{"compound": "SrBaGe3", "space_group": "Cmcm", "system": "(001) face, 6.3-Å-thick slab", "method": "r²SCAN", "work function [eV]": 3.16}
{"compound": "CsNa2H3", "space_group": "Immm", "method": "PBEsol", "formation energy [eV/atom]": -0.21}